CdZnCuMgSe₄ in I4̄ | r²SCAN+D4 | calculated E_gap 0.00 eV
Bi₂O₂Se in Immm, lattice fixed to that of Bi₂O₂S | HSE06 hybrid DFT | calculated E_gap 1.03 eV
Sc₂MgO in R3m | DFT-LDA | calculated E_gap 0.00 eV
Na₃As in P6₃/mmc, lattice fixed to that of Na₃Sb | HSE06 hybrid DFT | calculated E_gap 0.34 eV